Within optPBE-vdW, orthorhombic SrLaPd2As2 in Imm2 (remark: doubtful) is found to have an energy of mixing from LaPdAs and SrPdAs in the P63/mmc structure of -7.981 meV/atom.